{"formula": "β-Si3N4(0001) with NH2 and NH coverages of 6.0 and 6.0 nm⁻²", "case": "band of the N-H stretch of weakly hydrogen-bonded NH bonded to two Si (the lower in wavenumber of 2 such; one mode per cell) at the reacting site before the step N-HfCl3* + NH3 → N-HfCl2(NH2)* + HCl (earlier: HfCl4 binds at N-H and loses Cl as HCl), in-plane cell area of 1.5 nm²", "xc": "rev-vdW-DF2", "remark": "such values missed their lab check in r2SCAN+rVV10", "ν̃_harm [1/cm]": 3240}
{"formula": "CHCHCHCH adsorbed on Hf/N-terminated HfN(100)", "xc": "optB88-vdW//rev-vdW-DF2", "remark": "the same calculation in rev-vdW-DF2 missed its lab check", "reaction energy of formation from gaseous CH4 and gaseous H2 [eV]": 3.86}
{"formula": "amorphous gallium zinc oxide with an atomic Ga:Zn ratio of 5:1", "case": "O atom (bonded to 1 Ga and 2 Zn; 3.28 Å from the defect) at an O vacancy holding one H (charge +1; as H on metal; the missing O was bonded to 3 Ga and 1 Zn; nearest metals Ga at 1.7 Å, Ga at 2.1 Å, Ga at 2.3 Å, Zn at 2.8 Å and Ga at 3.5 Å)", "xc": "LAK on r2SCAN geometries", "remark": "such values missed their lab check; a learned potential made the glass", "C_Q(¹⁷O) [MHz]": 4.49}
{"formula": "non-crystalline Zn2SiO4", "case": "reaction Si-O + CH3OH → Si-OCH3 + H-O of one molecule with one Si-O bond, single typical site, bond length 1.62 Å, target Si coordination: 4 O, leaving O coordination: 1 Si and 2 Zn, angles to the bond at O: 120°, 141°", "xc": "r2SCAN+rVV10", "remark": "this method missed its lab check on reaction energies; a learned potential made the glass; other bonds change too; the search is unsure in glasses with a metal", "free energy change of the reaction at 25 °C with every gaseous species at 1 bar [eV]": 2.25, "free energy change of the reaction at 400 °C with every gaseous species at 1 bar [eV]": 3.04, "free energy change of the reaction at 900 °C with every gaseous species at 1 bar [eV]": 4.04}
{"formula": "surface formed by adsorbing HBr on bare rutile TiO2(110) at an areal density of 7.8 nm⁻²", "case": "surface area of 1.15 nm² per cell", "xc": "r2SCAN+rVV10", "remark": "a rebuilt layer, which a real surface needn't reach; from a provisional projection; sensitive to the slab's thickness", "⟨ICOHP⟩ of intact Ti–O back bonds, before modification, surface Ti sites taking up 1 added Br [eV]": -4.24, "mean ICOHP of remaining titanium–oxygen back bonds after the modification at surface Ti attached to 1 added Br [eV]": -4.22}
{"formula": "gas-phase oxidative addition of H2O to RuCl4 to form RuH(OH)Cl4", "xc": "ωB97X-D3(BJ)", "remark": "a ground state's spin is unsure", "Ru partial charge in the first reactant (Hirshfeld scheme) [e]": 0.51}
{"formula": "amorphous oxide with a metal composition of In:Ga:Zn = 10:1:1", "case": "O atom (bonded to 2 In and 1 Zn; 3.67 Å from the defect) at interstitial H (charge -1; as a hydroxyl; nearest metals In at 2.6 Å, In at 2.6 Å, In at 2.8 Å, In at 2.9 Å and Zn at 2.9 Å)", "xc": "HSE06 on r2SCAN geometries", "remark": "such values missed their lab check; a learned potential made the glass; metals trap two of the electrons, and in HSE06 such forms are almost never as stable as charge +1; includes a lasting rearrangement of the glass", "C_Q(¹⁷O) [MHz]": 3.37}
{"formula": "protonolysis reaction MoF5(g) + HCOOH(g) → Mo(HCOO)F4(g) + HF(g)", "xc": "ωB97X-D3(BJ)", "ΔSr(T = 298 K, P = 1 bar) [J/(mol K)]": -47.4, "change in zero-point energy on reaction [kJ/mol]": -4.1}